## caesium bromide (Fm-3m), using the CsCl cell parameters
DFT (LDA) results
static k value: 4.7
observed: unstrained CsBr (CsCl type, Pm-3m): static permittivity = 6.5 (at 970 kHz)

## hafnium tungsten titanium oxide (HfWTi2O8) (Pm), +1% isotropic strain within the (001) plane
DFT-PBEsol results
lattice constant a: 4.768 angstrom
lattice constant b: 3.023 angstrom
length of lattice vector c: 9.311 angstrom
density: 7.253 g/cm3
⟨dNN⟩: 1.969 angstrom
minimum distance from Ti to its nearest neighbors: 1.923 angstrom

## vanadium trifluoride oxide (P4_1)
LDA+U results
theoretical energy band gap: 3.45 eV

## aluminium nitride (P6_3/mmc)
DFT-r2SCAN results
hole effective mass (harmonic mean over directions): 2.001 mₑ